First-principles data

- (001) orthorhombic Ta7N9 surface in Immm: r²SCAN E_surf 1.37 J/m^2
- (210) tetragonal MgMo2Si2 surface in P4/mbm: r²SCAN E_surf 2.13 J/m^2
- (100) orthorhombic Ga2Ti2Sn2O9 surface in Pbam: r²SCAN E_surf 0.41 J/m^2
- (01-18) rhombohedral Mg2Ni3Pt surface in R-3m: r²SCAN E_surf 1.70 J/m^2
- (0001) rhombohedral ordered Sr0.75Ca2.25N2 surface in R-3: r2SCAN+U E_surf 0.71 J/m^2
- (01-1) triclinic Cu2InAlSe2S2 surface in P1: r²SCAN E_surf 0.49 J/m^2
- (211) cubic Co8ZnAl7 surface in Pm-3m: r²SCAN E_surf 2.67 J/m^2
- CaO in P63/mmc, (11-20) surface: r²SCAN E_surf 0.88 J/m^2 [lab value: CaO (Fm-3m): mean surface energy = 1.31 J/m² (heat of solution)]
- Pb2MoO5 in C2/m, (110) surface: r²SCAN E_surf 0.31 J/m^2
- TiO(NO3)2 in Cmc21, (310) surface: r2SCAN+U+rVV10 E_surf 0.18 J/m^2
- (0001) anti-CdI2-type Ti2O surface: r²SCAN E_surf 1.81 J/m^2
- (111) monoclinic BaPd7ClF15 surface in Pm: r²SCAN E_surf 0.60 J/m^2
- (10-1) triclinic Zr7Sn15TaMoO48 surface in P1: r²SCAN E_surf 1.22 J/m^2
- (101) tetragonal CsN3 surface in I4/mcm: r²SCAN E_surf 0.21 J/m^2
- (100) cubic ordered InAs0.25P0.75 surface in P-43m: r2SCAN+rVV10 E_surf 1.00 J/m^2
- Sc3NbN4 in P63/mmc, (10-10) surface: r²SCAN E_surf 2.03 J/m^2